intermetallic Y3Au5 (space group P-62m, no. 189), (10-10) face, t_film = 18.9 Å by r2SCAN -> N(E) within ~0.2 eV of EF 0.658 states/eV per atom
intermetallic VRh8, film, in (100) orientation,, film thickness ~8 Å, {110}-oriented with respect to the parent cubic axes, Ni in place of the outermost Rh by LDA -> N(E) within ~0.2 eV of EF 1.582 states/eV per atom, max. atomic spin moment ms 0.017 μ_B
MnIr2Ni6 (space group P-1), (001) surface, 16.2 Å film by r²SCAN+rVV10 (remark: not the ground state) -> N(E) within ~0.2 eV of EF 0.906 states/eV per atom, degree of spin polarisation around EF -41.03 %, max. atomic spin moment ms 3.524 μ_B
Ta4GaB (space group P4/mcc), (101) surface, 9.6 Å film by LDA -> N(E) within ~0.2 eV of EF 0.728 states/eV per atom
Hf2Ta3Si4 (space group P21/c), (010) surface, 10.2 Å film by PBEsol (remark: doubtful: the average over energy may be far from the value at the Fermi level itself, and can even change the other way) -> N(E) within ~0.2 eV of EF 0.494 states/eV per atom
hafnium gallium nitride (Hf2GaN) (space group R-3m, no. 166), (11-20) face, t_film = 4.8 Å by BLYP -> N(E) within ~0.2 eV of EF 0.523 states/eV per atom
lanthanum ruthenium telluride (La5RuTe4), film, in (001) orientation,, around 10 Å in thickness, indices relative to the ordered structure's axes, outermost Ru exchanged for Ir by r2SCAN -> N(E) within ~0.2 eV of EF 0.724 states/eV per atom
Sn2NbS4Se2 (space group C2/m, no. 12) by HSE06+D3(BJ) -> N(E) within ~0.2 eV of EF 0.165 states/eV per atom
CoNi2, (001) film, about 12 Å thick ({111} on the underlying cubic axes), with Fe for the outermost Ni by HSE06 -> N(E) within ~0.2 eV of EF 0.282 states/eV per atom, degree of spin polarisation around EF -27.37 %, max. atomic spin moment ms 3.321 μ_B
intermetallic MnFe4PtNi2 (space group Cm, no. 8), (010) face, t_film = 6.8 Å by PBEsol -> N(E) within ~0.2 eV of EF 0.980 states/eV per atom, degree of spin polarisation around EF -48.63 %, max. atomic spin moment ms 4.011 μ_B
intermetallic V3W2Mo3 (space group Immm, no. 71), (100) face, t_film = 4.6 Å by PBEsol -> N(E) within ~0.2 eV of EF 1.254 states/eV per atom
Ti8Si (space group I4/mmm), (100) surface, 12.9 Å film by HSE06 -> N(E) within ~0.2 eV of EF 0.688 states/eV per atom
intermetallic FeCo4Al5 (space group P4/mmm, no. 123) by TM -> N(E) within ~0.2 eV of EF 0.402 states/eV per atom, degree of spin polarisation around EF -28.94 %, max. atomic spin moment ms 0.315 μ_B
CeTeCl, (001) film, about 8 Å thick, with O for the outermost Te by r2SCAN -> N(E) within ~0.2 eV of EF 1.969 states/eV per atom, degree of spin polarisation around EF 100 %, max. atomic spin moment ms 1.131 μ_B
Ti4Pd4Zn (space group I4/mmm), (001) surface, 3.8 Å film by r2SCAN -> N(E) within ~0.2 eV of EF 1.206 states/eV per atom
zirconium nitride (Zr4N3) (space group I4/mmm, no. 139), (100) face, t_film = 9.1 Å by LDA -> N(E) within ~0.2 eV of EF 0.563 states/eV per atom
intermetallic Sc4Co2Au, film, in (0001) orientation,, around 14 Å in thickness, indices relative to the ordered structure's axes, outermost Sc exchanged for Zr by PBEsol -> N(E) within ~0.2 eV of EF 0.662 states/eV per atom
intermetallic Y2ZnIn (space group P4/mmm, no. 123) by PBEsol -> N(E) within ~0.2 eV of EF 0.735 states/eV per atom, mean Fermi speed 3.158 10⁵ m/s, G_Hill 36.34 GPa, Young's modulus E in the Hill approximation 92.29 GPa, second-order elastic constant C11 93.73 GPa, second-order elastic constant C12 50.50 GPa
tantalum nickel silicide (TaNiSi) (space group R-3m, no. 166) by HSEsol -> N(E) within ~0.2 eV of EF 0.393 states/eV per atom
intermetallic Pt2Ag5, film, in (100) orientation,, ~9 Å thick ({310} of the parent cubic lattice) by LDA (remark: doubtful) -> N(E) within ~0.2 eV of EF 0.320 states/eV per atom
CoSe (space group R-3m), sheet, 2 layers by HSE06 -> N(E) within ~0.2 eV of EF 0.532 states/eV per atom
Ni2NbTe2Se (space group P2_1/m, no. 11), two-dimensional crystal, 2 layers thick by r²SCAN+D3(BJ) -> N(E) within ~0.2 eV of EF 0.436 states/eV per atom
Sc3HfC2Sb2 (space group P3m1), (11-20) surface, 8.4 Å film by r²SCAN+SOC -> N(E) within ~0.2 eV of EF 0.379 states/eV per atom
Ru5Pt2 (space group Immm), (010) surface, 9.5 Å film by vdW-DF3-opt2 -> N(E) within ~0.2 eV of EF 1.298 states/eV per atom
intermetallic BaZn2Bi2 (space group P-3m1, no. 164), (10-11) face, t_film = 10.8 Å by PBEsol -> N(E) within ~0.2 eV of EF 0.043 states/eV per atom
Mg4Co (space group C2/c), (001) surface, 3.9 Å film by HISS -> N(E) within ~0.2 eV of EF 0.286 states/eV per atom, degree of spin polarisation around EF 0.43 %, max. atomic spin moment ms 1.886 μ_B
intermetallic Ti2WAl (space group Fm-3m, no. 225), (110) face, t_film = 11.1 Å by HSE12 -> N(E) within ~0.2 eV of EF 0.552 states/eV per atom
lanthanum bismuth telluride (La2BiTe) (space group I4_1/amd, no. 141), (110) face, t_film = 9.2 Å by PBEsol -> N(E) within ~0.2 eV of EF 0.598 states/eV per atom
niobium iridium sulfide (Nb2IrS6) (space group C2/m, no. 12), two-dimensional crystal, layer count 1 by rev-vdW-DF2 -> N(E) within ~0.2 eV of EF 0.159 states/eV per atom
intermetallic Ta3Mo5 (space group I4/mmm, no. 139), (100) face, t_film = 6.7 Å by PBEsol -> N(E) within ~0.2 eV of EF 1.084 states/eV per atom
BaPt3 (space group R-3m), (11-20) surface, 4.5 Å film by optPBE-vdW -> N(E) within ~0.2 eV of EF 0.682 states/eV per atom
intermetallic MgZrRuRh (space group F-43m, no. 216), (110) face, t_film = 4.5 Å by HSE06 -> N(E) within ~0.2 eV of EF 0.579 states/eV per atom